First-principles data

We ran HSE06+D3 on cyclohexaselenium (selenium) (external pressure of 2 GPa) and found that its calculated band gap is 2.02 eV. As measured, Se (rhombohedral (Se6 rings), R-3) at ambient pressure has a band gap of 1.9 eV.
When HfZr₂C₃ in P3m1, no. 156 (biaxially strained by -0.8% in the (0001) plane) is calculated with HSE06, the calculated band gap is 0.88 eV.
When SnPtS₄ in P3̄m1, no. 164 (+3% axial strain in the [11̄00] direction) is calculated with optB88-vdW, the calculated band gap is 0.55 eV.
We ran HSE12s+SOC on Sc₄Ta₄Sn₃Ge in I4mm, no. 107 and found that its calculated band gap is 0.00 eV.